Computed values

| Crystal | Theory | Remark | Fraction of Ta with CN = 4 [%] | Fraction of Ta with CN = 5 [%] | Fraction of Ta with CN = 6 [%] | Fraction of Ta with CN = 7 [%] |
|---|---|---|---|---|---|---|
| amorphous In-Ta oxide (In:Ta = 5:1) | r²SCAN | a learned potential made the glass; not checked against measurements | 2 | 7 | 82 | 10 |